| formula | space group | method | lattice parameter a [angstrom] | b-axis length [angstrom] | c lattice constant [angstrom] |
|---|---|---|---|---|---|
| selenium disulfide (SeS2) | P1, no. 1 | r2SCAN+D3(BJ) | 4.573 | 6.268 | 6.285 |